Computed values

Compound & Space group & Case & Method & Remark & Highest phonon wavenumber at q = 0 (without LO–TO splitting) [cm⁻¹] \\
\hline
aluminum indium selenide (Al$_3$InSe$_4$) & No. 221 & uniaxial strain ∥ [110]: +1.6% & GGA-PBEsol & without LO-TO splitting & 189 \\
lutetium scandium oxide (LuSc$_3$O$_6$) & No. 146 & - & MACE-MPA-0 (machine-learned potential) & without LO-TO splitting & 608 \\
BaScB2O6 & R-3 & - & r²SCAN & without LO-TO splitting & 1280 \\
cadmium lead arsenide (CdPb$_2$As$_2$) & No. 166 & - & LDA & without LO-TO splitting & 163 \\